DFT results

Zn3P2S8 [P-4n2] / r2SCAN meta-GGA / electron effective mass for density of states calculations: 1.4 m0 / conduction-band effective DOS at 300 K: 4e+19 cm^-3 / energy distance from the lowest conduction band to the next: 0.24 eV / hole effective mass: 1.3 m0 / DOS effective mass m*_DOS (holes): 1.2 m0 / NV (300 K): 3.4e+19 cm^-3
Na2NiSeS [Cmc21, No. 36] / r2SCAN meta-GGA / electron effective mass for density of states calculations: 3.4 m0 / conduction-band effective DOS at 300 K: 1.5e+20 cm^-3 / energy distance from the lowest conduction band to the next: 0.08 eV / hole effective mass: 2.9 m0 / DOS effective mass m*_DOS (holes): 4.0 m0 / NV (300 K): 2e+20 cm^-3